Simulation summary

Sn5AsTe4 in I4 by r2SCAN+rVV10 => Sn 5s contribution to N(EF) in states per eV per Sn atom 0.16, Sn 5p contribution to N(EF) in states per eV per Sn atom 0.16, As 4s contribution to N(EF) in states per eV per As atom 0.026, As 4p contribution to N(EF) in states per eV per As atom 0.35, Te 5s contribution to N(EF) in states per eV per Te atom 0.018, Te 5p contribution to N(EF) in states per eV per Te atom 0.35